Hf1 N1 Ta1 (P3m1), spin-orbit: if heavy by the Boltzmann equation for a metal (on r2SCAN's electron-phonon coupling, with PBEsol's spin-orbit correction) -> phonon-limited electrical resistivity at room temperature (r2SCAN, including any spin-orbit correction) 21.55 uOhm cm, r2SCAN electron-phonon resistivity at room temperature in the lowest-resistivity direction, including any SOC correction 15.53 uOhm cm, ratio of worst-direction to best-direction resistivity in r2SCAN, after any SOC correction 1.72, electron MFP at room temperature (r²SCAN, incl. SOC correction if any) 13.9 nm, Drude transport lifetime τtr at room temperature 20.2 fs, r2SCAN square-wire resistivity ρ (w = 8 nm, T = 300 K, any SOC correction included) 42.2 uOhm cm
Al2 Rh1 Ru1 (Fm-3m), spin-orbit: if heavy by phonons alone in r2SCAN, at 300 K -> phonon-limited electrical resistivity at room temperature (r2SCAN, including any spin-orbit correction) 2.72 uOhm cm, electron MFP at room temperature (r²SCAN, incl. SOC correction if any) 41.8 nm
Ta2Mo4C3N3 (Imm2), spin-orbit: if heavy by the Boltzmann equation for a metal (on r2SCAN's electron-phonon coupling, with PBEsol's spin-orbit correction) -> phonon-limited electrical resistivity at room temperature (r2SCAN, including any spin-orbit correction) 11.22 uOhm cm, r2SCAN electron-phonon resistivity at room temperature in the lowest-resistivity direction, including any SOC correction 7.55 uOhm cm, ratio of worst-direction to best-direction resistivity in r2SCAN, after any SOC correction 4.10, electron MFP at room temperature (r²SCAN, incl. SOC correction if any) 31.3 nm, r2SCAN Drude scattering time τ of electrons at room temperature, including any SOC correction 54.9 fs, r2SCAN square-wire resistivity ρ (w = 8 nm, T = 300 K, any SOC correction included) 18.9 uOhm cm
D023 MgAg3 (I4/mmm), spin-orbit: if heavy by phonons alone in r2SCAN, at 300 K -> phonon-limited electrical resistivity at room temperature (r2SCAN, including any spin-orbit correction) 3.60 uOhm cm, electron MFP at room temperature (r²SCAN, incl. SOC correction if any) 32.5 nm
Pt5Te6 (R-3m), spin-orbit: if heavy by the Boltzmann equation for a metal (on r2SCAN's electron-phonon coupling, with PBEsol's spin-orbit correction) -> phonon-limited electrical resistivity at room temperature (r2SCAN, including any spin-orbit correction) 26.46 uOhm cm, r2SCAN electron-phonon resistivity at room temperature in the lowest-resistivity direction, including any SOC correction 19.35 uOhm cm, ratio of worst-direction to best-direction resistivity in r2SCAN, after any SOC correction 5.16, electron MFP at room temperature (r²SCAN, incl. SOC correction if any) 8.1 nm, r2SCAN Drude scattering time τ of electrons at room temperature, including any SOC correction 12.7 fs, r2SCAN square-wire resistivity ρ (w = 8 nm, T = 300 K, any SOC correction included) 34.1 uOhm cm
Hf8 Os7 Re1 (Pm-3m), spin-orbit: if heavy by the Boltzmann equation for a metal (on r2SCAN's electron-phonon coupling, with PBEsol's spin-orbit correction) -> phonon-limited electrical resistivity at room temperature (r2SCAN, including any spin-orbit correction) 3.72 uOhm cm, r2SCAN electron-phonon resistivity at room temperature in the lowest-resistivity direction, including any SOC correction 3.72 uOhm cm, ratio of worst-direction to best-direction resistivity in r2SCAN, after any SOC correction 1.00, electron MFP at room temperature (r²SCAN, incl. SOC correction if any) 73.5 nm, Drude transport lifetime τtr at room temperature 79.2 fs, r2SCAN square-wire resistivity ρ (w = 8 nm, T = 300 K, any SOC correction included) 34.4 uOhm cm
K3 O1 Rb1 (Cmcm), spin-orbit: if heavy by phonons alone in r2SCAN, at 300 K -> phonon-limited electrical resistivity at room temperature (r2SCAN, including any spin-orbit correction) 56.27 uOhm cm, electron MFP at room temperature (r²SCAN, incl. SOC correction if any) 13.5 nm
As1 La2 Te1 (P4/mmm), spin-orbit: if heavy by the Boltzmann equation for a metal (on r2SCAN's electron-phonon coupling, with PBEsol's spin-orbit correction) -> phonon-limited electrical resistivity at room temperature (r2SCAN, including any spin-orbit correction) 23.74 uOhm cm, r2SCAN electron-phonon resistivity at room temperature in the lowest-resistivity direction, including any SOC correction 23.10 uOhm cm, ratio of worst-direction to best-direction resistivity in r2SCAN, after any SOC correction 1.09, electron MFP at room temperature (r²SCAN, incl. SOC correction if any) 9.4 nm, Drude transport lifetime τtr at room temperature 13.1 fs, r2SCAN square-wire resistivity ρ (w = 8 nm, T = 300 K, any SOC correction included) 42.8 uOhm cm